[DFT-PBEsol] hexagonal V2Be3Zn (space group P63/mmc): net magnetic moment μ = 0.0 Bohr magnetons per atom
[DFT-r2SCAN] monoclinic B3O2F5 (space group Cc), (010) surface plane, same orientation, cut at a different position: surface formation energy = 0.1 J/m²
[DFT-r2SCAN] hexagonal Sc2SbN (space group P63/mmc): density ρ = 5.56 g/cm^3, energy above the convex hull of competing phases = 241 meV per atom, cohesive energy = 5.26 eV atom⁻¹, D(EF) = 0.64 per eV per atom
[r2SCANh] monoclinic KHI2 (space group P21/c): net magnetic moment μ = 0.0 Bohr magnetons per atom
[DFT-r2SCAN] orthorhombic Cr3Al2Ge4 (space group Pmmn), (001) surface plane: surface formation energy = 1.2 J/m²
[r2SCAN+rVV10] orthorhombic Cd2ZnO3 (space group Imm2): ΔEf = -1.3 eV atom⁻¹
[DFT-r2SCAN] rhombohedral Fe4AlSi3 (space group R-3m): calculated energy band gap = 0.0 eV
[DFT-r2SCAN] rhombohedral YAl3Ge3 (space group R-3), (11-26) surface plane: surface formation energy = 0.9 J/m²